DFT results

When a (110)-oriented surface of weberite-type La3TaO7 (space group Cmcm, no. 63) is calculated with r2SCAN, the surface energy per unit area is 1.0 J/m².

When Ti5Sn2 (space group C2/m, no. 12) is calculated with PBEsol, the crystal density is 6.42 g/cm^3, the energy relative to competing phases is 36 meV atom⁻¹ and the total density of states (TDOS) at EF is 1.20 per eV per atom.

We ran Boltzmann equation in r2SCAN on Ba4PdO6 (space group R-3c, no. 167) and found that its off-diagonal fraction κOD/κL at 300 K (BTE, r2SCAN) is 10.75 %, its ratio of largest to smallest principal lattice thermal conductivity at 300 K from the phonon Boltzmann equation at the r²SCAN level is 1.23, its r2SCAN BTE phonon thermal conductivity κph in the direction of poorest heat conduction at 300 K is 2.66 W/m-K, its mean ratio of phonon line width to phonon frequency at 300 K (DFT-BTE, r2SCAN) is 2.32 % and its κl,avg (300 K, phonon BTE, r2SCAN) is 2.87 W/m-K.

We ran r2SCAN+U+rVV10 on spinel Ni2GeO4 and found that its crystal density is 6.08 g/cm^3 and its energy relative to competing phases is -43 meV atom⁻¹.

We ran PBEsol on Ba2ScAs2 (space group Ibam, no. 72) (wavelength: 633, thickness: 10) and found that its CIELAB yellow-blue coordinate b* is -3, its chroma C* is 3, its flat-surface absorptance averaged over the solar spectrum is 69 %, its daylight transmittance at a film thickness of 10 nm is 50 %, its bandwidth of hyperbolic dispersion is 0.00 eV and its reflectance difference between polarizations at 633 nm is 3 points.

We ran Meep, on r2SCAN with the gap of HSE06 on InAl7N8 (space group Cm, no. 8) and found that its extinction ratio of the wire-grid polariser at a wavelength of 193 nm is 12.3 dB and its TM transmittance of the wire-grid polarizer at 193 nm is 38 %.

When a (112)-oriented surface of YCu2Si2 (space group I4/mmm, no. 139) is calculated with r2SCAN, the workfunction is 4.4 eV.

When In3Te4 (space group C2/m, no. 12) is calculated with r2SCAN, the E_form is -0.4 eV atom⁻¹.

We ran r2SCAN on a (0001)-oriented surface of La6HfO12 (space group R-3, no. 148) and found that its surface energy per unit area is 0.7 J/m².

When Y2ZrN3 (space group I4/mmm) is calculated with r2SCAN, the proportion of the positive part of the thermal expansion coefficient α at 300 K cancelled by phonons with Grüneisen parameter γ < 0, from the r2SCAN functional is 0.00 %, the r2SCAN full-QHA average linear CTE at 300 K is 8.4 ×10⁻⁶ K⁻¹ and the average αK_T from 300 to 1000 K calculated with r²SCAN is 5.14 MPa/K.

We ran r2SCAN on Ti5TaC6 (space group C2/m, no. 12) and found that its lowest principal value of ρe-ph at 300 K from the r2SCAN functional is 13.06 μΩ·cm.

We ran r2SCAN on trirutile Ta2VO6 and found that its E_form is -3.0 eV atom⁻¹.